MnP-type PtGe [Pnma]
functional: r2SCAN, from the Fermi surface
average plasma frequency ω<sub>p</sub>: 4.55 eV